At the PBEsol ΔSCF on HSE06 geometries level, an Al atom (bonded to 5 O at 1.78 to 2.02 Å; 4.0 Å from the defect's centre; 0.1 Å into the amorphous InGa3Zn2O8 from the interface) at an O vacancy with added S (charge +6; 0.3 Å into the amorphous InGa3Zn2O8 from the interface) in a stack of amorphous Al2O3 on amorphous InGa3Zn2O8 (remark: atoms' shifts narrowly missed their lab check; one small model of the interface; includes a wider rearrangement of the stack; an unsure alignment; atoms move off their sites; the passivant doesn't stay bonded at the defect; the frozen core made Al's shifts 12% off in test molecules) shows an Al 2p binding energy shift with respect to the same atom without the defect of 1.00 eV, a ΔE_B^initial(Al 2p) vs. the same atom without the defect of 1.05 eV and a contribution of final-state screening to the aluminum 2p XPS shift compared with the same atom without the defect of -0.05 eV.

At the PBEsol ΔSCF on HSE06 geometries level, an Al atom (bonded to 4 O at 1.76 to 1.86 Å; 2.1 Å from the defect's centre; 2.2 Å into the amorphous Al2O3 from the interface at the Ga face (0001) of GaN) at an O vacancy with added 2 H (charge +2; 0.9 Å into the amorphous Al2O3 from the interface at the Ga face (0001) of GaN) in a stack of Al2O3 on GaN(0001) (remark: atoms' shifts narrowly missed their lab check; one small model of the interface; the glass has partly ordered; the frozen core made Al's shifts 12% off in test molecules) shows an Al 2p core-electron binding energy shift (ΔCEBE), zeroed at the interior average of the amorphous Al2O3 film without the defect of 1.10 eV, an Al 2p binding energy shift due to initial-state effects, relative to the line averaged over the interior of the amorphous Al2O3 before the defect is introduced of 1.25 eV and a screening contribution to the Al 2p binding-energy shift with respect to the average inside the a-Al2O3 without the defect of -0.15 eV.

At the HSE06 ΔSCF level, an Al atom (bonded to 5 O at 1.78 to 1.96 Å; 3.5 Å from the defect's centre; 2.3 Å into the amorphous Al2O3 from the interface) at interstitial H (charge +1; 1.8 Å into the amorphous Al2O3 from the interface) in a stack of amorphous Al2O3 capped with amorphous ZrO2 (remark: atoms' shifts narrowly missed their lab check; one small model of the interface; the frozen core made Al's shifts 12% off in test molecules) shows an Al 2p core-electron binding energy shift (ΔCEBE), zeroed at the interior average of the amorphous Al2O3 film without the defect of 0.41 eV.

According to r²SCAN ΔSCF, the Al–O complex (Al_Y–O_i) in cubic Y2O3 [Ia-3] (charge +2, on the Y site with 6 O at 2.25 to 2.33 Å, atom: Al with 5 O at 1.83 to 1.95 Å, part of the defect) (remark: such values missed their lab check, which had only other elements) has an Al 2p XPS chemical shift vs. Al on the Y site (q = 0) of 0.87 eV, an initial-state Al 2p binding-energy shift with respect to the Al_Y defect with charge 0 of 0.91 eV and an Al 2p XPS shift due to final-state effects (referenced to aluminum substituting for yttrium in the 0 charge state) of -0.04 eV.

At the r²SCAN ΔSCF on HSE06 geometries level, an Al atom (bonded to 3 O at 1.81 to 1.90 Å, 1 C at 2.01 Å and 1 F at 2.15 Å; bonded to the added F; 1.0 Å into the amorphous Al2O3 from the interface at the C face (000-1) of 4H-SiC) at a C dangling bond (backed by three Si) with added F (charge 0; 0.4 Å into the 4H-SiC from the interface at the C face (000-1) of 4H-SiC) in a stack of Al2O3/4H-SiC(0001) (remark: atoms' shifts narrowly missed their lab check; one small model of the interface; includes a wider rearrangement of the stack; the frozen core made Al's shifts 12% off in test molecules) shows an Al 2p binding energy shift with respect to the same atom without the defect of 0.31 eV.

At the PBEsol ΔSCF on HSE06 geometries level, an Al atom (bonded to 3 O at 1.81 to 1.96 Å and 1 Al at 2.66 Å; 1.3 Å from the defect's centre; 4.6 Å into the amorphous Al2O3 from the interface) at an O vacancy (charge 0; 3.8 Å into the amorphous Al2O3 from the interface) in a stack of Al2O3 on Si(001) (remark: atoms' shifts narrowly missed their lab check; one small model of the interface; includes a wider rearrangement of the stack; the frozen core made Al's shifts 12% off in test molecules) shows an Al 2p binding energy shift with respect to the same atom without the defect of -0.52 eV, a ΔE_B^initial(Al 2p) vs. the same atom without the defect of 0.06 eV and a contribution of final-state screening to the aluminum 2p XPS shift compared with the same atom without the defect of -0.58 eV.

According to PBEsol ΔSCF on HSE06 geometries, an Al atom (bonded to 4 O at 1.79 to 1.89 Å and 1 F at 1.83 Å; bonded to the added F; 1.4 Å into the amorphous Al2O3 from the interface) at a Ga dangling bond (backed by three As) with added F (charge 0; 0.6 Å into the In0.5Ga0.5As from the interface) in a stack of Al2O3/In0.5Ga0.5As(110) stack (remark: atoms' shifts narrowly missed their lab check; one small model of the interface; the alloy is an ordered stand-in; the frozen core made Al's shifts 12% off in test molecules) has an Al 2p binding energy shift with respect to the same atom without the defect of -0.05 eV, a ΔE_B^initial(Al 2p) vs. the same atom without the defect of -0.15 eV and a contribution of final-state screening to the aluminum 2p XPS shift compared with the same atom without the defect of 0.10 eV.

At the HSE06 ΔSCF on r²SCAN geometries level, the S–S complex (S_N–S_N) in wurtzite AlN (charge 0, atom: Al with 2 N at 1.86 to 1.87 Å, 2 S at 2.22 to 2.42 Å and 2 Al at 2.45 to 2.63 Å, 2.2 Å from the defect) (remark: such values missed their lab check, which had only other elements) shows a ΔE_B(Al 2p) relative to the perfect crystal of -1.31 eV.

According to PBEsol ΔSCF on r²SCAN geometries, the Si–Zr complex (Si_Al–Zr_Al) in corundum (Al2O3) (charge -2, atom: Al with 3 O at 1.79 Å, 2.4 Å from the defect) (remark: such values missed their lab check, which had only other elements) has a ΔE_B(Al 2p) relative to the perfect crystal of -1.58 eV.

At the HSE06 ΔSCF level, an Al atom (bonded to 4 O at 1.74 to 1.84 Å; 2.1 Å from the defect's centre; 5.0 Å into the amorphous Al2O3 from the interface) at an O vacancy (charge 0; 5.2 Å into the amorphous Al2O3 from the interface) in a stack of amorphous In3GaZn2O8 capped with amorphous Al2O3 (remark: atoms' shifts narrowly missed their lab check; one small model of the interface; the frozen core made Al's shifts 12% off in test molecules) shows an Al 2p binding energy shift with respect to the same atom without the defect of -0.20 eV.

According to HSE06 ΔSCF on r²SCAN geometries, the Al–Zn complex (Al_In–Zn_In) in c-In2O3 (charge -1, on the In site with 6 O at 2.18 Å and the In site with 6 O at 2.13 to 2.23 Å, atom: Al with 6 O at 1.92 to 2.03 Å, part of the defect) (remark: such values missed their lab check, which had only other elements) has an Al 2p XPS chemical shift vs. Al on the In site (q = 0) of -0.52 eV.

At the HSE06 ΔSCF level, an Al atom (bonded to 4 O at 1.72 to 1.80 Å; 2.0 Å from the defect's centre; 3.2 Å into the amorphous Al2O3 from the interface) at an O vacancy with added 2 H (charge +4; 2.4 Å into the amorphous Al2O3 from the interface) in a stack of amorphous SiO2 capped with amorphous Al2O3 (remark: atoms' shifts narrowly missed their lab check; one small model of the interface; includes a wider rearrangement of the stack; an unsure alignment; atoms move off their sites; the passivant doesn't stay bonded at the defect; the frozen core made Al's shifts 12% off in test molecules) shows an Al 2p binding energy shift with respect to the same atom without the defect of 2.33 eV.